DFT results

When tetragonal SrCu$_{2}$SiS$_{4}$ [I$\bar{4}$2m] is calculated with GGA-PBEsol, the direction-averaged hole mass m$_{h}$ (harmonic mean) is 0.674 mₑ and the optical transition energy (median) is 5.346 eV.
When triclinic Li$_{2}$ZnBr$_{2}$I$_{2}$ [P1] is calculated with GLLB-SC, the direction-averaged hole mass m$_{h}$ (harmonic mean) is 1.335 mₑ.